Compound & System & Functional & Remark & Force acting on the projectile [eV/Å] & d(projectile–nearest H) [Å] & Signed depth of the projectile from the uppermost host atom (positive downward) [Å] & Ek(projectile) [eV] \\
\hline
β-Si3N4(0001) functionalized with 6.0 Si–H bonds per nm² and 6.0 NH per nm² & one impact of a neutral 25 eV Ar atom, incident at 0° to the surface normal, trajectory 0.10 Å from H (height 0.6 Å above the top) and 0.53 Å from N (depth 0.2 Å below the top), 0 K slab, snapshot at peak projectile force & r2SCAN molecular dynamics & one trajectory, not a mean & 17.7 & 1.82 & -1.09 & 9.62 \\